Simulation summary

r2SCAN with spin–orbit coupling gives Ba3 O1 Sn1 [Imma] (remark: The undoped crystal's own electrons and holes change the coefficient by 10 μV/K or more up to 10¹⁹ per cm³ at 300 K, up to 10²⁰ at 600 K and up to 10²⁰ at 900 K, and the second set's often at heavier doping and lower temperature too. Those values hang on the gap, and on giving electrons and holes the same relaxation time. r2SCAN usually makes a gap too narrow. HSE06 gives these bands a gap of 0.02 eV) a undoped carriers of each sign (300 K) of 6.7e+18 per cm³, a undoped carriers of each sign (600 K) of 2.4e+19 per cm³ and a undoped carriers of each sign (900 K) of 5.6e+19 per cm³.
HSE06 with spin–orbit coupling gives PdSb2 [Pa-3] a undoped carriers of each sign (300 K) of 7.5e+20 per cm³, a undoped carriers of each sign (600 K) of 8.2e+20 per cm³ and a undoped carriers of each sign (900 K) of 9.2e+20 per cm³.
r2SCAN with spin–orbit coupling gives GeTeSe [Immm] (remark: The undoped crystal's own electrons and holes change the coefficient by 10 μV/K or more up to 10²¹ per cm³ at 300 K, up to 10²¹ at 600 K and up to 10²¹ at 900 K, and the second set's often at heavier doping and lower temperature too. Those values hang on the overlap, and on giving electrons and holes the same relaxation time. r2SCAN can close a real gap) a undoped carriers of each sign (300 K) of 4e+20 per cm³, a undoped carriers of each sign (600 K) of 4.6e+20 per cm³ and a undoped carriers of each sign (900 K) of 5.5e+20 per cm³.
r2SCAN with spin–orbit coupling gives As3 Cd4 K1 [R-3m] (remark: The undoped crystal's own electrons and holes change the coefficient by 10 μV/K or more up to 10¹⁹ per cm³ at 300 K, up to 10²⁰ at 600 K and up to 10²⁰ at 900 K, and the second set's often at heavier doping and lower temperature too. Those values, of which some even have their sign reversed, hang on the gap, and on giving electrons and holes the same relaxation time. r2SCAN usually makes a gap too narrow) a undoped carriers of each sign (300 K) of 4.2e+18 per cm³, a undoped carriers of each sign (600 K) of 1.4e+19 per cm³ and a undoped carriers of each sign (900 K) of 2.8e+19 per cm³.
HSE06 with spin–orbit coupling gives CuGePS [R3m] a undoped carriers of each sign (300 K) of 9.5e+13 per cm³, a undoped carriers of each sign (600 K) of 1.4e+17 per cm³ and a undoped carriers of each sign (900 K) of 2.2e+18 per cm³.
r2SCAN with spin–orbit coupling gives Cs1 Cu1 S4 [P212121] (remark: The holes are so heavy that they may hop rather than move in bands, which the calculation assumes) a undoped carriers of each sign (900 K) of 8.8e+15 per cm³.
HSE06 gives Cu1 Pr1 Sn1 [P63/mmc] a undoped carriers of each sign (300 K) of 7.5e+20 per cm³, a undoped carriers of each sign (600 K) of 8e+20 per cm³ and a undoped carriers of each sign (900 K) of 8.8e+20 per cm³.
r2SCAN with spin–orbit coupling gives MgCd3Te4 [Amm2] a undoped carriers of each sign (900 K) of 5.5e+15 per cm³.
r2SCAN with spin–orbit coupling predicts that In1 S2 Sc1 [R-3m] (remark: The undoped crystal's own electrons and holes change the coefficient by 10 μV/K or more up to 10¹⁸ per cm³ at 600 K and up to 10¹⁹ at 900 K, and the second set's often at heavier doping and lower temperature too. Those values hang on the gap, and on giving electrons and holes the same relaxation time. r2SCAN usually makes a gap too narrow. HSE06 gives these bands a gap of 0.82 eV) has a undoped carriers of each sign (300 K) of 1.6e+14 per cm³, a undoped carriers of each sign (600 K) of 1.7e+17 per cm³ and a undoped carriers of each sign (900 K) of 2.3e+18 per cm³.
HSE06 with spin–orbit coupling gives Ba1 Cu1 P1 [P63/mmc] a undoped carriers of each sign (300 K) of 1e+19 per cm³, a undoped carriers of each sign (600 K) of 3e+19 per cm³ and a undoped carriers of each sign (900 K) of 5.9e+19 per cm³.
HSE06 with spin–orbit coupling predicts that PbS [Cmcm] has a undoped carriers of each sign (600 K) of 1.4e+14 per cm³ and a undoped carriers of each sign (900 K) of 2.5e+16 per cm³.
r2SCAN with spin–orbit coupling gives AuGe2S2 [C2/m] (remark: The undoped crystal's own electrons and holes change the coefficient by 10 μV/K or more up to 10²¹ per cm³ at 300 K, up to 10²¹ at 600 K and up to 10²¹ at 900 K, and the second set's often at heavier doping and lower temperature too. Those values hang on the overlap, and on giving electrons and holes the same relaxation time. r2SCAN can close a real gap. HSE06 gives these bands no gap) a undoped carriers of each sign (300 K) of 1.1e+21 per cm³, a undoped carriers of each sign (600 K) of 1.2e+21 per cm³ and a undoped carriers of each sign (900 K) of 1.2e+21 per cm³.